First-principles data

We ran r2SCAN + harmonic transition-state theory on Si• with Ge, O and Si back bonds near the interface of HfO₂/SiO₂ on Si₀.₅Ge₀.₅(001) coherently strained to Si (0.4 Å into the Si0.5Ge0.5 from interface 4, the lower (001) face of Si0.5Ge0.5 against SiO2, total charge -1, reaction: Si-H + H in a bond of the channel → bare Si + H2) (remark: one path at one site in one model; the bonds that change differ from those named; only H's modes are counted; no tunnelling; the same calculation in HSE06 missed its lab check) and found that its k_f,H/k_f,D at 125 °C is 3.0, its k_f,H/k_f,D at 400 °C is 2.0, its reverse H/D kinetic isotope effect at 125 °C is 3.0 and its reverse H/D kinetic isotope effect at 400 °C is 2.4. When an O dangling bond (backed by one Si) near the interface of SiO2 on Si0.75Ge0.25(110) strained to Si (5.7 Å into the amorphous SiO2 from interface 1, total charge 0, reaction: O-H → bare O + H on a nearby anion) is calculated with r2SCAN + harmonic transition-state theory (remark: one path at one site in one model; only H's modes are counted; no tunnelling; not checked against measurements), the k_f,H/k_f,D at 125 °C is 3.0 and the k_f,H/k_f,D at 400 °C is 2.2. When an O vacancy near the interface of SiO2 on the polar faces of Al0.25Ga0.75N (1.0 Å into the amorphous SiO2 from interface 1, the metal face, (0001), of Al0.25Ga0.75N against SiO2, total charge +2, reaction: H in the O vacancy + H on a nearby anion → the vacancy + H2) is calculated with r2SCAN + harmonic transition-state theory (remark: one path at one site in one model; the H2 is bound to the site; only H's modes are counted, with one too many at the saddle; no tunnelling; not checked against measurements), the k_f,H/k_f,D at 125 °C is 1.5 and the k_f,H/k_f,D at 400 °C is 1.1. We ran r2SCAN + harmonic transition-state theory on an O vacancy near the interface of SiO₂ on both polar faces of 4H-SiC (3.5 Å into the amorphous SiO2 from interface 1, the Si face, (0001), of 4H-SiC against SiO2, total charge 0, reaction: Si-Si + NH3 → Si-NH2 + H-Si) (remark: one path at one site in one model; the bonds that change differ from those named; more than one step, with one saddle converged; only H's modes are counted, with one too many at the saddle; no tunnelling; not checked against measurements) and found that its k_f,H/k_f,D at 125 °C is 1.0, its k_f,H/k_f,D at 400 °C is 1.0, its reverse H/D kinetic isotope effect at 125 °C is 0.4 and its reverse H/D kinetic isotope effect at 400 °C is 0.6.